Computed values

Cs4Bi2MnCl12 in R-3m by r2SCAN+U+rVV10 → n(Cs 5p) per atom summed over filled states 6.0, barycentre of the filled part of the Cs 5p band referenced to the valence band edge Ev -6.95 eV, n(Bi 6s) per atom summed over filled states 1.9, barycentre of the filled part of the Bi 6s band referenced to the valence band edge Ev -9.31 eV, n(Bi 6p) per atom summed over filled states 1.9, n(Mn 3d) per atom summed over filled states 5.2
K2Fe2O(BO3)2 in P321 by r2SCAN+U → n(O 2p) per atom summed over filled states 5.1, barycentre of the filled part of the O 2p band referenced to the valence band edge Ev -2.65 eV
vanadium tungsten oxide (VWO4) in I41md, No. 109 by r2SCAN+U → hole effective density of states (Nv) at room temperature 2.8e+20 cm⁻³, E(VB) − E(VB−1) in the spin channel of the valence-band maximum 0.00 eV, magnitude of the VBM offset between spin channels 1.98 eV
magnesium manganese titanium oxide (MgMn3TiO8) in Cm, No. 8 by r2SCAN+U → n(Mn 3d) per atom summed over filled states 4.9, barycentre of the filled part of the Mn 3d band referenced to the valence band edge Ev -4.08 eV, n(Ti 3d) per atom summed over filled states 1.9, barycentre of the filled part of the Ti 3d band referenced to the valence band edge Ev -4.22 eV, n(O 2p) per atom summed over filled states 5.0, barycentre of the filled part of the O 2p band referenced to the valence band edge Ev -3.60 eV